Within rev-vdW-DF2, the reaction acac* → CH3C(O)CHC(CH2)O* + H* on Si-terminated MnP-type RhSi(011) (axes b < a < c) (acac: acetylacetonate) is found to have a TS C···H distance (bond cleavage) of 1.71 Å, a magnitude of the TS imaginary frequency with the slab atoms held fixed of 382 cm^-1, a net Bader charge of the adsorbate at the transition state of -1.39 e and a ZPE correction to the forward barrier of -0.18 eV.